According to DFT-HSE06, a pair made of Y-site Zr and Y-site Zr (ZrY–ZrY) in C-type yttria (charge -1, spin 1/2, on the Y site with 6 O at a mean 2.28 Å and the Y site with 6 O at a mean 2.28 Å, about C1 symmetry, nucleus: Y with 6 O at 2.25 to 2.36 Å, 3.76 Å from the atom with the most spin) (remark: hardly checked against measurements for such a metal; the isotropic part lacks core polarization) has an yttrium-89 principal hyperfine coupling closest to zero of -1.13 MHz, an intermediate-magnitude principal component of A(⁸⁹Y) of -1.49 MHz and a largest-magnitude principal component of A(⁸⁹Y) of -5.46 MHz.